Formula  Case  Method  Remark  Result
non-crystalline In-Zn oxide of metal composition In:Zn = 1:3  O atom (bonded to 1 In and 3 Zn; 2.77 Å from the defect) at an O vacancy with one H 3.9 Å away (charge -1; as H on metal; the missing O was bonded to 1 In and 3 Zn; the metals nearest to the vacant site are Zn at 1.5 Å, Zn at 1.7 Å, Zn at 1.8 Å, Zn at 2.6 Å and Zn at 2.9 Å)  r2SCAN  such values missed their lab check; a learned potential made the glass; metals trap two of the electrons, and in HSE06 such forms are almost never as stable as charge +1  NQCC C_Q for ¹⁷O 3.01 MHz; asymmetry parameter η of the electric field gradient tensor 0.20
non-crystalline In-Ga oxide of metal composition In:Ga = 1:5  O atom (bonded to 3 Ga; 3.63 Å from the defect) at interstitial H (charge -1; as a hydroxyl; nearest metals Ga at 2.3 Å, Ga at 2.5 Å, Ga at 2.6 Å, Ga at 2.7 Å and Ga at 2.7 Å)  LAK on r2SCAN geometries  such values missed their lab check; a learned potential made the glass; metals trap two of the electrons, and in HSE06 such forms are almost never as stable as charge +1; includes a lasting rearrangement of the glass  NQCC C_Q for ¹⁷O 6.70 MHz
non-crystalline In-Ga oxide of metal composition In:Ga = 1:2  O atom (bonded to 2 In and 2 Ga; 2.80 Å from the defect) at an O vacancy (charge +2; the missing O was bonded to 2 In and 1 Ga; nearest metals Ga at 2.0 Å, In at 2.1 Å, In at 2.5 Å, In at 3.0 Å and In at 3.2 Å)  HSE06 on r2SCAN geometries  such values missed their lab check; a learned potential made the glass  NQCC C_Q for ¹⁷O -2.43 MHz
non-crystalline Ga-Zn oxide of metal composition Ga:Zn = 1:2  O atom (bonded to 1 Ga and 3 Zn; 3.16 Å from the defect) at an O vacancy holding one H (charge -1; as H on metal; the missing O was bonded to 1 Ga and 3 Zn; nearest metals Zn at 1.8 Å, Zn at 1.9 Å, Ga at 2.3 Å, Zn at 2.4 Å and Zn at 3.3 Å)  LAK on r2SCAN geometries  such values missed their lab check; a learned potential made the glass; metals trap two of the electrons, and in HSE06 such forms are almost never as stable as charge +1; includes a lasting rearrangement of the glass  NQCC C_Q for ¹⁷O -3.47 MHz